Calculated properties

| Formula | Symmetry | Case | Theory | Remark | Result |
|---|---|---|---|---|---|
| Cd2SSe | P-4m2 | -1.2% biaxial strain in the (001) plane | DFT (PBE) | - | lattice constant a 4.226 Å; lattice parameter c 6.150 Å; volumetric mass density 5.078 g/cm3; mean nearest-neighbour distance 2.593 Å; minimum first-shell coordination distance d_min of Cd 2.571 Å; longest Cd bond length in the first coordination shell 2.656 Å |
| lutetium scandium tantalum oxide (LuScTa2O8) | P2 | -3% [001] uniaxial strain | DFT (PBE) | - | theoretical energy band gap 4.15 eV |
| TiSiC2 | R3m | - | SevenNet-l3i5 (machine-learned potential) | - | V/N 12.0 Å^3/atom |
| zirconium molybdenum nitride (ZrMo3N4) | P-3m1 | under 6 GPa | r2SCAN meta-GGA | - | V/N 10.3 Å^3/atom |
| TlAuNAs | R3m | at 3 GPa | DFT (PBE) | - | V/N 20.6 Å^3/atom |
| strontium lead titanium oxide (SrPbTi2O6) | Pmm2 | - | DFT (PBEsol) | - | incompressibility 127 GPa |
| platinum palladium silicide (PtPdSi) | I-4m2 | - | optB88-vdW | - | density of states within about 0.2 eV of the Fermi energy 0.421 states/eV per atom; Fermi velocity averaged over the Fermi surface 7.096 10⁵ m/s |
| GaAlPSb | R3m | in the GaAlAsSb lattice | DFT-LDA | doubtful | density of states within about 0.2 eV of the Fermi energy 0.036 states/eV per atom |